First-principles data

Q: What does r2SCAN+rVV10//rev-vdW-DF2 give for CHOH* on Rh(111) at an EtCp precoverage of 1.9 nm⁻² (1.57 nm² cell) (remark: the same calculation in rev-vdW-DF2 missed its lab check on clean surfaces; the slab's lower magnetic state isn't used; the clean surface's cell may differ in width)?
A: The weakening of adsorption relative to the clean surface (positive if weaker) is 0.12 eV.

Q: What does optB88-vdW//rev-vdW-DF2 give for Ru(chd)(CO)3 adsorbed on Ru(10-15) precovered with 5.9 CO per nm² (1.69 nm² cell, chd: 1,3-cyclohexadiene) (remark: the same calculation in rev-vdW-DF2 missed its lab check on clean surfaces; an adsorbed state may be short-lived; it may split as it lands; it binds differently on the clean surface)?
A: The weakening of adsorption relative to the clean surface (positive if weaker) is 0.51 eV.

Q: What does rev-vdW-DF2 give for OH* on Ir(111) at an EtCp precoverage of 1.2 nm⁻² (1.61 nm² cell) (remark: this method missed its lab check on clean surfaces; the clean surface's cell may differ in width)?
A: The weakening of adsorption relative to the clean surface (positive if weaker) is -0.06 eV.

Task: estimate the optB88-vdW//rev-vdW-DF2 result for MoHCp(CO)3 adsorbed on Mo(110) precovered with 9.1 CO per nm² (1.75 nm² cell) (remark: the same calculation in rev-vdW-DF2 missed its lab check on clean surfaces; an adsorbed state may be short-lived; it may split as it lands).
Answer: weakening of adsorption relative to the clean surface (positive if weaker) 1.25 eV

Task: estimate the optB88-vdW//rev-vdW-DF2 result for SiH3CH3 adsorbed at 0.7 iPr-DAD nm⁻² precoverage on the Si-terminated CoSi2(111) surface (1.49 nm² cell, iPr-dad: 1,4-diisopropyl-1,4-diazabutadiene) (remark: the same calculation in rev-vdW-DF2 missed its lab check on clean surfaces; the clean surface's cell may differ in width).
Answer: weakening of adsorption relative to the clean surface (positive if weaker) -0.12 eV